Calculated properties

formula & symmetry & system & method & remark & result \\
\hline
β-Si$_3$N$_4$(0001) functionalized with 6.0 F/nm² and 6.0 NH/nm² & - & one impact of a neutral 50 eV Ar atom, normal incidence, aim point 0.1 Å from the highest-lying Si, line–atom distances 0.93 Å (F, 1.1 Å above top) and 0.10 Å (Si, 0.1 Å below top), 0 K slab, depth = distance below the highest host atom, negative when above & r2SCAN molecular dynamics & one trajectory, not a mean & kinetic energy of the slab (at 151 fs) 12.74 eV; kinetic energy of the slab (at 231.6 fs) 10.02 eV \\
Sr-site co-substituted SrHfO$_3$ perovskite (1 La + 1 Na, 8-f.u. cell) & - & most favorable arrangement found, cell and ions relaxed, space group Pm, pseudo-cubic axes with a ≤ b ≤ c, monodomain fixed-strain response at 0 K & r2SCAN+rVV10 with PBEsol's Born charges and ε∞ & this method missed its lab check; its force constants are noisier than usual & lowest principal static permittivity 25.8; middle principal static permittivity 26.6; highest principal static permittivity 30.1 \\
α-cristobalite SiO2(101) with 4.9 single silanols per nm² & - & reaction O-H* + Sn(iPr)(NMe2)3 → O-Sn(iPr)(NMe2)2* + HNMe2 (first ligand exchange), 1.63 nm² cell & r2SCAN+rVV10 & - & zero-point correction to the adsorption energy before reaction 0.05 eV \\
monoclinic hafnium(IV) oxide & No. 14 & Y$_{\mathrm{Hf}}$–Zr$_{\mathrm{Hf}}$ pair, charge +1, spin 1, about C1 symmetry, nucleus: O with 2 Hf at 2.15 to 2.17 Å and 1 Y at 2.37 Å, with the most spin & HSE06 & - & net p spin on the atom (in its PAW sphere) 0.645 electrons \\
a single W adatom at a close-packed step of Ir(100) & - & - & transition-state theory on r2SCAN+rVV10 & this method missed its lab check on barriers; the adatom is metastable, as it's lower once it enters or rearranges the surface & rate per path of hopping on the terrace (25 °C) 8.9e-18 s⁻¹; rate per path of hopping on the terrace (100 °C) 7.3e-12 s⁻¹; rate per path of hopping on the terrace (250 °C) 4.1e-05 s⁻¹; rate per path of hopping on the terrace (400 °C) 0.22 s⁻¹ \\
O vacancy near the interfaces of HfO$_2$ over SiO$_2$ on Si(110) & - & 1.2 Å deep in a-SiO$_2$ from interface 1 with the top (110) surface of Si, 2-fold Si-coordinated site & HISS & one site in one model; shallow levels aren't counted; the defect moves or rebonds away from this site & stable charge across the gap of Si 0.00 e \\
polar Pca2₁ phase of Hf$_{0.25}$Zr$_{0.75}$O$_2$ with 6.25 cat.% Ca and compensating vacancies on 3.12% of O sites & - & zero stress, one Zr$_{23}$Hf$_7$Ca$_2$O$_{62}$ SQS supercell, coherent switching path through the t-phase & r2SCAN+rVV10 & not checked against measurements; the tetragonal structure is distorted; the reversed state isn't stable & barrier to reach the tetragonal phase 26.3 meV per formula unit \\
Hf2=O• dangling bond near the a-HfO$_2$/1L WSe$_2$ interface & - & 1.2 Å into the amorphous HfO2 from interface 2, total charge 0, reaction: O-H + H′2 → O-H′ + HH′ & HISS & one path at one site in one model; an end point may not be fully relaxed; more than one step, with one saddle converged; not checked against measurements & energy of the transition state relative to the neutral passivated site alone and H2 in the gas 1.52 eV \\
Be/Ti co-doped zinc-blende AlN (8.33% Be and 8.33% Ti, as fractions of cation sites) & - & 0 GPa, Al$_{40}$Be$_4$Ti$_4$N$_{48}$ quasirandom supercell, single configuration & PBEsol & not checked against measurements & lattice constant a 4.365 Å \\
clean Cu(111) surface & - & N atom (bonded to 2 C and Zr; N-C 1.45 Å, N-Zr 2.08 Å) of intact adsorbed Zr(NMe2)4, coverage 0.67 × 10¹⁴ cm⁻² & r2SCAN on r2SCAN+rVV10 geometries & the hole is probably overscreened in this small cell; a charge-transfer final state, so the main line may lie higher & Bader charge of N (with the core hole, counting its charge) -1.19 e; adsorbate's gain of Bader electrons with the core hole (which overstates the charge transfer) 0.54 \\
AlClI(ads) → AlCl(ads) + I(ads) on Al/Cu-terminated η2-CuAl(001) in the b < c < a axis setting & - & - & harmonic transition-state theory on optB88-vdW//rev-vdW-DF2 & the same calculation in rev-vdW-DF2 missed its lab check on barriers & log10 of the forward rate constant in s⁻¹ (200 °C) 9.9; log10 of the forward rate constant in s⁻¹ (300 °C) 10.4; log10 of the forward rate constant in s⁻¹ (400 °C) 10.7; log10 of the backward rate constant in s⁻¹ (300 °C, per site at unit coverages) 8.9 \\
amorphous oxide with a metal composition of In:Ga:Zn = 1:2:1 & - & Ga atom (bonded to 4 O at 1.82 to 1.87 Å) (the lower in coupling of 2 such), quenched structure 7, no defects & LAK on r2SCAN geometries & such values missed their lab check; a learned potential made the glass & quadrupole coupling C_Q of ⁷¹Ga 9.9 MHz \\
In-Ga-O in the amorphous phase (In:Ga at. ratio 1:5) & - & O atom (bonded to 1 In and 2 Ga; 3.18 Å from the defect) at an O vacancy with one H 3.0 Å away (charge -1; as H on metal; the missing O was bonded to 3 Ga; the metals nearest to the vacant site are Ga at 1.4 Å, Ga at 1.7 Å, Ga at 2.2 Å, Ga at 3.5 Å and Ga at 3.5 Å) & r2SCAN & not checked against measurements; a learned potential made the glass; metals trap two of the electrons, and in HSE06 such forms are almost never as stable as charge +1; includes a lasting rearrangement of the glass; without the cell's charged background, about 0.2 eV higher per unit of positive charge; with the core hole its sign may differ & initial-state O 1s binding-energy shift (relative to its element's mean in the defect-free film) -0.88 eV; initial-state O 1s binding-energy shift (relative to the same atom without the defect) -0.26 eV \\
perovskite-phase CaTiO$_3$ with 2 bismuth substituted for calcium and 1 calcium vacancy for every 8 formula units & - & cell relaxed to zero stress, most favorable configuration found, in space group Pm, pseudocubic coordinate system with a ≤ b ≤ c & PBEsol on r2SCAN+rVV10 geometries & this method missed its lab check & optical permittivity along a 6.71; optical permittivity along b 6.53; optical permittivity along c 6.67 \\
amorphous In-Ga-Zn oxide (In:Ga:Zn = 1:3:2) & - & O atom (bonded to 1 In and 2 Ga at 1.84 to 2.15 Å), defect-free, quenched sample 6 & LAK on r2SCAN geometries & such values missed their lab check; a learned potential made the glass & quadrupole coupling C_Q of ¹⁷O 5.08 MHz \\
gaseous TiCl4(PH3) & - & name: tetrachloro(phosphine)titanium & binary-encounter-Bethe (BEB) theory on G0W0 levels//ωB97X-D3(BJ) & not checked against measurements & total electron-impact ionization cross section at 12 eV 0.469 Å²; total electron-impact ionization cross section at 15 eV 3.40 Å²; total electron-impact ionization cross section at 20 eV 9.04 Å²; total electron-impact ionization cross section at 30 eV 16.2 Å²; total electron-impact ionization cross section at 50 eV 21.5 Å²; total electron-impact ionization cross section at 70 eV 22.2 Å² \\